We ran r2SCAN+rVV10 on the 119Sn Mössbauer spectrum of Sr2SnSbS5 (space group Cmc21) and found that its Sn IS vs. CaSnO3 or SnO2 is 2.20 mm/s, its tin quadrupole splitting Δ is 0.89 mm/s, its Vzz at the Sn nucleus is -9.85 ×10²¹ V/m² and its Sn-site field-gradient asymmetry parameter is 0.74.

When the 119Sn Mössbauer spectrum of Mg7InSn2 (space group I4/mmm) is calculated with r²SCAN, the Sn IS vs. CaSnO3 or SnO2 is 1.81 mm/s, the tin quadrupole splitting Δ is -0.43 mm/s, the Vzz at the Sn nucleus is 5.19 ×10²¹ V/m² and the Sn-site field-gradient asymmetry parameter is 0.00.

When the Mössbauer hyperfine parameters of 119Sn in cubic O7Sn2Ta2 (space group Fd-3m) is calculated with r²SCAN, the Sn IS vs. CaSnO3 or SnO2 is 4.33 mm/s, the tin quadrupole splitting Δ is 2.06 mm/s, the Vzz at the Sn nucleus is -24.9 ×10²¹ V/m² and the Sn-site field-gradient asymmetry parameter is 0.00.

When the Mössbauer hyperfine parameters of 119Sn in tetragonal GaMoO6Sn (space group P42nm) is calculated with r²SCAN, the Sn IS vs. CaSnO3 or SnO2 is 0.20 mm/s, the tin quadrupole splitting Δ is -0.61 mm/s, the Vzz at the Sn nucleus is 7.11 ×10²¹ V/m² and the Sn-site field-gradient asymmetry parameter is 0.46.